At the PET-OMAD-S (machine-learned potential) level, TiTaAg2 (P-6m2) shows a frequency of the lowest Γ-point optical mode (negative values denote imaginary frequencies) of 57.48 cm-1.

At the GGA-PBEsol level, rhodium aluminide (P6_3/mmc, no. 194) shows an elastic stiffness constant C33 of 361.5 GPa, an elastic stiffness constant C44 of 61.47 GPa, a direction-averaged Drude plasma frequency of 6.634 eV, a free-carrier plasma energy in the ab plane of 5.940 eV, a c-axis Drude plasma frequency of 7.841 eV and a ρ0λ averaged over transport directions of 7.447 10⁻¹⁶ Ω m².

According to GGA-PBEsol, cubic cadmium(II) telluride (+1.2% biaxial strain in the (001) plane) has an electron effective mass m* of 0.05 m0. As measured, unstrained CdTe (F-43m) has an electron mass of 0.11 m_e (density-of-states).

According to GGA-PBEsol, fcc Ca (Fm-3m) has a theoretical density of 1.639 g/cm3, an average nearest-neighbor distance of 3.858 Å, a lattice constant a of 5.456 Å and a Ca-site bond length averaged over the 12 nearest neighbours of 3.858 Å. When Ca (Fm-3m) is measured, the density is 1550 kg/m³ (α fcc, 298 K) and a = 5.582 Å (face-centered cubic, 298 K).